First-principles data

| crystal | symmetry | functional | result |
|---|---|---|---|
| CsRb2Sb2Br9 | P-3m1 | r2SCAN+rVV10 | per-atom electron population of the occupied Cs(5p) states 6.0; occupied Cs 5p band centre relative to the VBM -7.92 eV; per-atom electron population of the occupied Rb(4p) states 6.0; occupied Rb 4p band centre relative to the VBM -10.77 eV; per-atom electron population of the occupied Sb(5s) states 1.9; occupied Sb 5s band centre relative to the VBM -8.04 eV |
| V9Fe3Ga4 | Pm, No. 6 | r²SCAN | per-atom electron population of the occupied Ga(4p) states 2.7; gallium 4p band centre (filled states only, Fermi level at zero) -3.12 eV |
| CdNpMoO6 | P4_2nm, No. 102 | r2SCAN+U | per-atom electron population of the occupied Mo(4d) states 3.6; occupied Mo 4d band centre relative to the VBM -4.24 eV; per-atom electron population of the occupied O(2p) states 4.8; occupied O 2p band centre relative to the VBM -4.05 eV |
| Rb3ThPu2Se6 | C2/m | r2SCAN+rVV10 | per-atom electron population of the occupied Pu(5f) states 5.6; plutonium 5f band centre (filled states only, Fermi level at zero) -0.89 eV; per-atom electron population of the occupied Se(4p) states 4.7; selenium 4p band centre (filled states only, Fermi level at zero) -3.64 eV |
| RbSnSbSe3 | P2_1/m, No. 11 | r2SCAN+rVV10 | per-atom electron population of the occupied Rb(4p) states 6.0; occupied Rb 4p band centre relative to the VBM -11.71 eV; per-atom electron population of the occupied Sn(5s) states 1.6; occupied Sn 5s band centre relative to the VBM -6.41 eV; per-atom electron population of the occupied Sn(5p) states 2.1; per-atom electron population of the occupied Sb(5s) states 2.0 |
| Li2Mn3F8 | P-1, No. 2 | r2SCAN+U | per-atom electron population of the occupied Mn(3d) states 5.1; occupied Mn 3d band centre relative to the VBM -1.84 eV; per-atom electron population of the occupied F(2p) states 5.8; occupied F 2p band centre relative to the VBM -4.47 eV |
| Ba3Zn4Ga4 | Immm, No. 71 | r²SCAN | per-atom electron population of the occupied Ga(4p) states 3.2; gallium 4p band centre (filled states only, Fermi level at zero) -1.76 eV |
| Fr2BiInI6 | Fm-3m, No. 225 | r2SCAN+rVV10 | per-atom electron population of the occupied I(5p) states 5.4; occupied I 5p band centre relative to the VBM -3.21 eV |
| Ti4C2PS | P-6m2, No. 187 | r²SCAN | per-atom electron population of the occupied Ti(3d) states 2.8; titanium 3d band centre (filled states only, Fermi level at zero) -2.83 eV; per-atom electron population of the occupied C(2p) states 3.4; carbon 2p band centre (filled states only, Fermi level at zero) -3.34 eV; per-atom electron population of the occupied P(3p) states 3.8; phosphorus 3p band centre (filled states only, Fermi level at zero) -3.24 eV |
| LiYPd2P2 | P-3m1, No. 164 | r²SCAN | per-atom electron population of the occupied Y(4d) states 2.1; yttrium 4d band centre (filled states only, Fermi level at zero) -2.89 eV; per-atom electron population of the occupied Pd(4d) states 9.3; palladium 4d band centre (filled states only, Fermi level at zero) -3.69 eV; per-atom electron population of the occupied P(3p) states 3.9; phosphorus 3p band centre (filled states only, Fermi level at zero) -3.81 eV |
| La3Cu8Ga3 | C2/m | r²SCAN | per-atom electron population of the occupied Ga(4s) states 1.3; gallium 4s band centre (filled states only, Fermi level at zero) -6.52 eV; per-atom electron population of the occupied Ga(4p) states 2.5; gallium 4p band centre (filled states only, Fermi level at zero) -2.64 eV |
| CsZnRuF6 | Imma, No. 74 | r²SCAN | per-atom electron population of the occupied Cs(5p) states 6.0; occupied Cs 5p band centre relative to the VBM -8.16 eV; per-atom electron population of the occupied Zn(3d) states 9.9; occupied Zn 3d band centre relative to the VBM -5.36 eV; per-atom electron population of the occupied Ru(4d) states 6.0; occupied Ru 4d band centre relative to the VBM -2.37 eV |
| Cu(BF4)F | P4/n, No. 85 | r2SCAN+U | per-atom electron population of the occupied Cu(3d) states 9.1; occupied Cu 3d band centre relative to the VBM -2.35 eV; per-atom electron population of the occupied B(2p) states 0.8; occupied B 2p band centre relative to the VBM -5.48 eV; per-atom electron population of the occupied F(2p) states 5.6; occupied F 2p band centre relative to the VBM -2.92 eV |
| La11Pt4In9 | Cmmm, No. 65 | r²SCAN | per-atom electron population of the occupied In(5s) states 1.2; indium 5s band centre (filled states only, Fermi level at zero) -5.42 eV; per-atom electron population of the occupied In(5p) states 2.0; indium 5p band centre (filled states only, Fermi level at zero) -1.68 eV |
| GeAsP | P1, No. 1 | r2SCAN+rVV10 | per-atom electron population of the occupied As(4p) states 3.3; occupied As 4p band centre relative to the VBM -3.66 eV; per-atom electron population of the occupied P(3p) states 3.3; occupied P 3p band centre relative to the VBM -4.51 eV |
| C13H7F4N | Pc, No. 7 | r2SCAN+rVV10 | per-atom electron population of the occupied C(2p) states 2.6; occupied C 2p band centre relative to the VBM -5.29 eV; per-atom electron population of the occupied H(1s) states 0.7; occupied H 1s band centre relative to the VBM -6.11 eV; per-atom electron population of the occupied N(2p) states 3.5; occupied N 2p band centre relative to the VBM -3.48 eV |
| Co5CuAl6 | Cmmm, No. 65 | r²SCAN | per-atom electron population of the occupied Co(3d) states 8.1; cobalt 3d band centre (filled states only, Fermi level at zero) -2.15 eV; per-atom electron population of the occupied Cu(3d) states 9.7; copper 3d band centre (filled states only, Fermi level at zero) -4.40 eV; per-atom electron population of the occupied Al(3p) states 2.4; aluminum 3p band centre (filled states only, Fermi level at zero) -4.50 eV |
| MnInZrTe3 | Cmcm, No. 63 | r2SCAN+rVV10 | per-atom electron population of the occupied Mn(3d) states 5.5; manganese 3d band centre (filled states only, Fermi level at zero) -3.41 eV; per-atom electron population of the occupied In(5s) states 1.8; indium 5s band centre (filled states only, Fermi level at zero) -4.10 eV; per-atom electron population of the occupied In(5p) states 1.2; per-atom electron population of the occupied Zr(4d) states 3.0 |
| Ca2Al(OH)6I·2H2O | P1, No. 1 | r2SCAN+rVV10 | per-atom electron population of the occupied I(5p) states 5.6; occupied I 5p band centre relative to the VBM -0.24 eV |
| LaZn3Ge | Cmcm | r²SCAN | per-atom electron population of the occupied Ge(4s) states 1.6; germanium 4s band centre (filled states only, Fermi level at zero) -8.87 eV; per-atom electron population of the occupied Ge(4p) states 3.6; germanium 4p band centre (filled states only, Fermi level at zero) -2.96 eV |
| ludwigite-type Ni2CrO2(BO3) | - | r2SCAN+U | per-atom electron population of the occupied Ni(3d) states 8.2; occupied Ni 3d band centre relative to the VBM -3.14 eV; per-atom electron population of the occupied Cr(3d) states 4.1; occupied Cr 3d band centre relative to the VBM -2.28 eV; per-atom electron population of the occupied B(2p) states 1.0; occupied B 2p band centre relative to the VBM -6.13 eV |
| Ca2Ni4SnSb3 | P-4m2, No. 115 | r²SCAN | per-atom electron population of the occupied Sb(5s) states 1.7; antimony 5s band centre (filled states only, Fermi level at zero) -10.10 eV; per-atom electron population of the occupied Sb(5p) states 4.0; antimony 5p band centre (filled states only, Fermi level at zero) -3.68 eV |
| Cs2RbOCl | Cmcm, No. 63 | r2SCAN+rVV10 | per-atom electron population of the occupied Cl(3p) states 5.8; occupied Cl 3p band centre relative to the VBM -3.86 eV |
| Sr2PtZn | Amm2 | r²SCAN | per-atom electron population of the occupied Pt(5d) states 9.5; platinum 5d band centre (filled states only, Fermi level at zero) -2.94 eV; per-atom electron population of the occupied Zn(3d) states 10; zinc 3d band centre (filled states only, Fermi level at zero) -7.45 eV |
| Zr2Fe3Ru | P63/mmc | r²SCAN | per-atom electron population of the occupied Zr(4d) states 3.1; zirconium 4d band centre (filled states only, Fermi level at zero) -2.41 eV; per-atom electron population of the occupied Fe(3d) states 6.7; iron 3d band centre (filled states only, Fermi level at zero) -2.78 eV; per-atom electron population of the occupied Ru(4d) states 7.4; ruthenium 4d band centre (filled states only, Fermi level at zero) -2.86 eV |
| MnP-type NiSi | Pnma | r²SCAN | per-atom electron population of the occupied Ni(3d) states 8.9; nickel 3d band centre (filled states only, Fermi level at zero) -3.09 eV; per-atom electron population of the occupied Si(3p) states 2.9; silicon 3p band centre (filled states only, Fermi level at zero) -4.78 eV |
| SmPdAs | P6_3mc, No. 186 | r²SCAN | per-atom electron population of the occupied Sm(5d) states 2.0; samarium 5d band centre (filled states only, Fermi level at zero) -3.36 eV; per-atom electron population of the occupied Pd(4d) states 9.3; palladium 4d band centre (filled states only, Fermi level at zero) -3.83 eV; per-atom electron population of the occupied As(4s) states 1.5; arsenic 4s band centre (filled states only, Fermi level at zero) -11.94 eV |
| TlCrTeO6 | P-31c, No. 163 | r²SCAN | per-atom electron population of the occupied Tl(6s) states 0.8; occupied Tl 6s band centre relative to the VBM -6.54 eV; per-atom electron population of the occupied Tl(6p) states 0.7; occupied Tl 6p band centre relative to the VBM -4.74 eV; per-atom electron population of the occupied Cr(3d) states 4.1; occupied Cr 3d band centre relative to the VBM -1.95 eV |
| La4C5Cl2 | C2/m, No. 12 | r²SCAN | per-atom electron population of the occupied La(5d) states 1.8; lanthanum 5d band centre (filled states only, Fermi level at zero) -3.43 eV; per-atom electron population of the occupied La(4f) states 0.2; lanthanum 4f band centre (filled states only, Fermi level at zero) -2.66 eV; per-atom electron population of the occupied C(2p) states 3.0; carbon 2p band centre (filled states only, Fermi level at zero) -4.38 eV |
| Cs2RuCl4F2 | I4/mmm, No. 139 | r2SCAN+rVV10 | per-atom electron population of the occupied F(2p) states 5.5; occupied F 2p band centre relative to the VBM -4.60 eV |
| C20H15OPS2 | P-1, No. 2 | r2SCAN+rVV10 | per-atom electron population of the occupied C(2p) states 2.9; occupied C 2p band centre relative to the VBM -5.18 eV; per-atom electron population of the occupied H(1s) states 0.7; occupied H 1s band centre relative to the VBM -6.50 eV; per-atom electron population of the occupied P(3p) states 1.8; occupied P 3p band centre relative to the VBM -6.34 eV |
| Ti8Ga2C3N3 | P-3m1 | r²SCAN | per-atom electron population of the occupied Ti(3d) states 2.7; titanium 3d band centre (filled states only, Fermi level at zero) -3.04 eV; per-atom electron population of the occupied Ga(4s) states 1.2; gallium 4s band centre (filled states only, Fermi level at zero) -6.10 eV; per-atom electron population of the occupied Ga(4p) states 2.3; gallium 4p band centre (filled states only, Fermi level at zero) -2.73 eV |